{"compound": "monoclinic ZrO2", "space_group": "P21/c", "system": "Ni on Zr's site, charge +2, spin 1, about C1 symmetry, nucleus: Ni with 6 O at 1.84 to 2.00 Å, part of the defect, 1.92 Å from the atom with the most spin", "method": "PBEsol on HSE06 geometries", "remark": "transition-metal guests' couplings missed their lab check; a lower, rearranged state exists; much of the isotropic part may be the PAW potential's error; the orbital term is left out, and may be large", "⁶¹Ni isotropic hyperfine coupling constant a_iso [MHz]": 7.89}
{"compound": "diamond (111) (H-terminated apart from the reacting site)", "system": "reaction H(g) + NH2* → NH* + H2(g) (abstraction by a radical) at a surface C atom, neighbouring C capped by H, 0.88 nm² simulation cell", "method": "r²SCAN+rVV10", "Bader charge of reacting N (TS) [e]": -0.88}
{"compound": "free-standing (001) slab of monoclinic (P21/c) HfO2 with 6 cation layers", "system": "2×1 lateral cell (53 Å²), no adsorbates, 1 substitutional Zr at Hf sites, dopants in the subsurface cation layer", "method": "r²SCAN on r²SCAN+rVV10 geometries", "remark": "not checked against measurements", "solution energy (taking up monoclinic ZrO2 and giving off monoclinic HfO2) [eV per Zr]": -0.012, "vacuum-level step change ΔΔE_vac (doped minus undoped, dopant side minus opposite side) [eV]": -0.02}
{"compound": "amorphous InGaZnO_x (In/Ga/Zn molar ratio 1/3/6)", "system": "O atom (bonded to 1 Ga and 2 Zn; 2.55 Å from the defect) at an O vacancy holding two H (charge +2; as one H on metal and a hydroxyl; the missing O was bonded to 2 Ga and 1 Zn; nearest metals Ga at 1.8 Å, Ga at 1.9 Å, Zn at 2.6 Å, Zn at 3.2 Å and Ga at 3.4 Å)", "method": "LAK on r²SCAN geometries", "remark": "such values missed their lab check; a learned potential made the glass", "¹⁷O quadrupole coupling constant (C_Q) [MHz]": 3.93}
{"compound": "3-atom niobium cluster on the (111) surface of platinum", "system": "most stable cluster geometry obtained, surface reaction not included", "method": "RPBE", "remark": "the same calculation in r2SCAN+rVV10 missed its lab check", "Eb/n relative to isolated adatoms (positive = attractive) [eV]": -0.49, "ΔE for detaching one adatom to infinite separation on the surface [eV]": -0.55, "ΔE per atom relative to bulk metal [eV]": 0.35, "binding energy per atom relative to free atoms (positive = bound) [eV]": 6.04}
{"compound": "Mo(CH2CHCHCH2)3* → Mo(CH2CHCHCH2)2(CH2CHCCH2)* + H* on Mo(110) precovered with 9.1 CO/nm²", "system": "surface cell area 1.75 nm²", "method": "harmonic transition-state theory on r²SCAN+rVV10//rev-vdW-DF2", "remark": "the same calculation in rev-vdW-DF2 missed its lab check on clean surfaces' barriers; any barrier to entering the layer is left out; may be too fast, as any rise to the separated fragments isn't counted", "log10 of the reactive uptake coefficient at 300 °C, excluding site blocking by the layer": -0.7}
{"compound": "SiHCl3 adsorbed on Co/Si-terminated CoSi(100) precovered with 1.9 (Cp) per nm²", "system": "1.56 nm² cell", "method": "r²SCAN+rVV10//rev-vdW-DF2", "remark": "the same calculation in rev-vdW-DF2 missed its lab check on clean surfaces; the slab's lower magnetic state isn't used", "E_ads (negative if bound) [eV]": -0.77}
{"compound": "reactant complex of the gas-phase ligand exchange Cu(P(CH3)3)(acac) + SiH2Cl2 → Cu(P(CH3)3)Cl + SiH2ClOC(CH3)(CHC(CH3)(O))", "system": "singlet; acac: acetylacetonate", "method": "PBE0-D3(BJ)//ωB97X-D3(BJ)", "remark": "not checked against measurements", "enthalpy relative to the separated reactants at 298 K [kJ/mol]": -35.8}
{"compound": "α-quartz SiO2", "system": "N_O-S_O, charge 0, spin 1/2, about C1 symmetry, nucleus: Si with 2 O at 1.61 to 1.62 Å, 1 N at 1.68 Å and 1 S at 2.09 Å, 1.68 Å from the atom with the most spin", "method": "DD-PBE0 on HSE06 geometries", "remark": "the isotropic part lacks core polarization", "Fermi-contact hyperfine coupling a for silicon-29 [MHz]": 40.3, "²⁹Si anisotropic hyperfine parameter b (with A∥ = a + 2b) [MHz]": -0.92}
{"compound": "regular Si atom (as a self-trapping site) near the interface of SiO2 on the polar faces of 4H-SiC", "system": "5.3 Å into amorphous SiO2 from interface 2 (C face, (000-1), of 4H-SiC), site bonded to 4 O", "method": "TASK", "remark": "one site in one model; shallow levels aren't counted", "energetically favoured defect charge q throughout the energy gap of 4H-SiC [e]": 0.00}
{"compound": "amorphous ternary oxide containing indium and gallium in a mole ratio of 2 to 1", "system": "O atom (neighbours In at 2.10 Å (which has 5 O), In at 2.12 Å (6 O), In at 2.13 Å (5 O), In at 2.56 Å (6 O); 2.59 Å from the defect) at interstitial H (charge -1; as H on metal; nearest metals Ga at 1.5 Å, In at 2.5 Å, Ga at 2.6 Å, Ga at 3.1 Å and In at 3.4 Å)", "method": "LAK ΔSCF on r²SCAN geometries", "remark": "not checked against measurements; a learned potential made the glass; usually not the lowest form at this charge; includes a lasting rearrangement of the glass; without the cell's charged background, about 0.2 eV higher per unit of positive charge", "O 1s BE shift vs. mean O BE of the defect-free film [eV]": -0.41}
{"compound": "a-Ga2O3", "system": "reaction Ga-O + NH3 → Ga-NH2 + H-O of one molecule with one Ga-O bond, single reaction site picked for a low TS: breaking bond 1.78 Å, first shell of attacked Ga 4 O, first shell of leaving O 2 Ga, angle at leaving atom 140°", "method": "PBE0-D3(BJ) on r²SCAN+rVV10 geometries", "remark": "a learned potential made the glass", "calculated Γ-point band gap of the cell before the molecule is introduced [eV]": 4.38, "calculated supercell band gap at Γ with the unreacted molecule nearby [eV]": 4.45}
{"compound": "non-polar orthorhombic HfO2 (space group Pbcn) doped with 6.25 cat.% Tm and charge-balanced by oxygen vacancies on 1.56% of oxygen sites", "system": "zero stress, one Hf30Tm2O63 special quasirandom structure (SQS)", "method": "r2SCAN", "remark": "not checked against measurements; 4f levels left out", "calculated bandgap energy (counting any defect levels) [eV]": 3.94}
{"compound": "bare anatase TiO2(001)", "system": "etch step CCl4(g) → CCl3 (near the surface, with no covalent bond to it) + Cl (on 1 Ti), with the surface's Ti-O and Ti-O parted, where the CCl3 is held as a cation (CCl4 breaking its C-Cl bond), 1.28 nm² cell", "method": "transition-state theory on HSE06-D3(BJ)//r²SCAN+rVV10", "remark": "not checked against measurements; the saddle may be that of another motion; the surface is metastable, as it has a lower form", "log10 of the rate per vacant site in s⁻¹ for barrier crossing from the gas phase, 1 Torr and 25 °C": -2.0, "log10 of the rate per vacant site in s⁻¹ for barrier crossing from the gas phase, 1 Torr and 250 °C": -0.2, "log10 of the rate per vacant site in s⁻¹ for barrier crossing from the gas phase, 1 Torr and 600 °C": 0.9, "log10 of the kinetic constant in s⁻¹ for the adsorbed molecule passing over the barrier at 25 °C": -1.6, "log10 of the kinetic constant in s⁻¹ for the adsorbed molecule passing over the barrier at 250 °C": 4.7, "log10 of the kinetic constant in s⁻¹ for the adsorbed molecule passing over the barrier at 600 °C": 8.0}
{"compound": "a shorted capacitor of tetragonal (P4mm) PbZr0.5Ti0.5O3 (001) between SrO-ended SrVO3(001) electrodes", "system": "17 cation planes thick, ending in (Zr,Ti)O2, ordered alloy, cubic perovskite SrVO3 strained to fit the film, abrupt single-domain model", "method": "RPBE on r²SCAN+rVV10 geometries", "remark": "the same calculation in r2SCAN+rVV10 missed its lab check; sensitive to spin; carriers spilled into the film in r2SCAN+rVV10, so barriers and fields reflect a pinned band edge, not the interface; includes any change in the interface's bonding", "ferroelectric modulation of the electron barrier height (polarisation away from minus towards the electrode) [eV]": 1.73}
{"compound": "hydroxylated cubic bixbyite In2O3(111) with 3.4 bridging OH groups per nm²", "system": "reaction O-H* + WF6 → O-WF5* + HF (first ligand exchange), 1.78 nm² surface cell", "method": "ωB97M-V//r²SCAN+rVV10", "remark": "r2SCAN+rVV10 missed its lab check on barriers; other bonds change too", "Ea from the adsorbed state [eV]": 1.02, "TS energy vs. separated reactants [eV]": -1.33, "barrier for the back reaction of the adsorbed products [eV]": 0.74, "max(Ej − Ei) over all states i and later states j of the reaction path, including the desorbed state [eV]": 1.21}